DFT results

1. fifth transition state in the aqueous cleavage of the Si-O bond of SiF3-OAl(OH)3⁻ (a cluster model of a silicate of Al) by H3PO4, 3 further explicit waters, etchant at 1 mol/L, associative path; at this point: Si-O breaks: ωB97M-V/SMD//B3LYP-D4 Si-O Wiberg bond order (bond to the leaving group) 0.12, intrinsic atomic orbital charge on the central Si 1.98 e, intrinsic atomic orbital charge on the leaving O -0.88 e
2. alpha-aluminum(III) oxide, hafnium atom occupying an aluminum lattice site paired with the oxygen vacancy, charge -2, spin 1/2, about C1 symmetry, nucleus: Al with 3 O at 1.78 to 1.88 Å, 2.57 Å from the atom with the most spin: HSE06 (remark: the isotropic part lacks core polarization) isotropic ²⁷Al hyperfine coupling a 101 MHz, axial ²⁷Al hyperfine coupling b (A∥ = a + 2b) 5.54 MHz
3. hydroxylated anatase TiO2(001), with 4.7 terminal OH per nm², S atom (in CH3O3S; bonded to 3 O and C) of reacted MeSO3H (split into CH3O3S (on Ti) and H (on O)), coverage 0.78 per nm²: HSE06 ΔSCF on r²SCAN+rVV10 geometries (remark: its lab check passed, but had no case like this; the real surface's full reconstruction is left out; other products may be lower) core-level S 2p3/2 binding energy (from the vacuum level of the adsorbate-free surface, calibrated to one measured line) 174.46 eV
4. borosilicate glass (Si$_{30}$B$_{8}$O$_{72}$ model, Si:B = 15:4), one H2O molecule: r²SCAN+rVV10 (remark: not checked against measurements; the glass is a bond-switching model) solution energy at the lowest site (from the free gas, negative if bound, median over 5 cells) -0.59 eV, solution energy at the lowest site with zero-point energy (from the free gas, negative if bound, median over 5 cells) -0.45 eV